Computed values

Q: What does r2SCAN give for LaCu4Ag8 (space group I4/mmm, no. 139)?
A: The ρ × λ (worst axis) is 22.1 ×10⁻¹⁶ Ω m².

Task: estimate the r2SCAN result for ScAlSi (space group Pnma, no. 62).
Answer: ρ × λ (worst axis) 35.7 ×10⁻¹⁶ Ω m²

Task: estimate the r2SCAN result for Ba2Au5Zn5 (space group Amm2, no. 38).
Answer: ρ × λ (worst axis) 27.5 ×10⁻¹⁶ Ω m²

Q: What does r2SCAN give for HfAgAu (space group I4mm)?
A: The ρ × λ (worst axis) is 31.9 ×10⁻¹⁶ Ω m² and the degree of transport spin polarisation is -2 %.

Task: estimate the r2SCAN result for YCdIn (space group P6_3mc, no. 186).
Answer: ρ × λ (worst axis) 116 ×10⁻¹⁶ Ω m²

Q: What does r2SCAN give for Co2CrGa (space group P4/mmm, no. 123)?
A: The ρ × λ (worst axis) is 12.8 ×10⁻¹⁶ Ω m² and the degree of transport spin polarisation is 32 %.

Q: What does r2SCAN+U give for BiMnCr2O8 (space group Cmmm, no. 65)?
A: The ρ × λ (worst axis) is 270 ×10⁻¹⁶ Ω m² and the degree of transport spin polarisation is 100 %.

Task: estimate the r2SCAN result for ScWSi (space group Pnma, no. 62).
Answer: ρ × λ (worst axis) 34.8 ×10⁻¹⁶ Ω m²